With r²SCAN+rVV10, we obtain for La6SiAs2S3 (C2/m, #12) a real dielectric function ε_1(633 nm) of 5.3 and an imaginary part of the dielectric constant at a wavelength of 633 nm of 4.5.
With r2SCAN meta-GGA, we obtain for Ni2Zn3 (R-3m, #166) a real dielectric function ε_1(633 nm) of -4.3 and an imaginary part of the dielectric constant at a wavelength of 633 nm of 14.